Simulation summary

A substitutional Ta impurity at the Hf site next to a substitutional Sc impurity at the Hf site in o-HfO₂ (Pca2₁, #29) (charge +1, spin 1/2, about C1 symmetry, nucleus: Ta with 7 O at 1.89 to 2.21 Å, part of the defect, 3.48 Å from the atom with the most spin) was studied in DFT-HSE06 (remark: transition-metal guests' couplings missed their lab check; the PAW potential made test molecules' isotropic parts too large; the electron may be partly the host's own; the isotropic part lacks core polarization; in a test radical the isotropic part was over 25% off the all-electron value), where its tantalum-181 hyperfine A-tensor principal value closest to zero equals -0.68 MHz, its intermediate-magnitude principal value of the ¹⁸¹Ta hyperfine coupling tensor equals -1.01 MHz and its principal ¹⁸¹Ta hyperfine coupling constant (largest in magnitude) equals -1.12 MHz.
Within DFT-HSE06, Al on Sn's site next to Ta on Sn's site in rutile SnO2 (P42/mnm) (charge +1, spin 1/2, about Cs symmetry, nucleus: Ta with 6 O at 1.92 to 2.06 Å, part of the defect, 4.7 Å from the atom with the most spin) (remark: transition-metal guests' couplings missed their lab check; the PAW potential made test molecules' isotropic parts too large; the isotropic part lacks core polarization; in a test radical the isotropic part was over 25% off the all-electron value) is found to have a tantalum-181 hyperfine A-tensor principal value closest to zero of -0.41 MHz, an intermediate-magnitude principal value of the ¹⁸¹Ta hyperfine coupling tensor of -0.61 MHz and a principal ¹⁸¹Ta hyperfine coupling constant (largest in magnitude) of -0.68 MHz.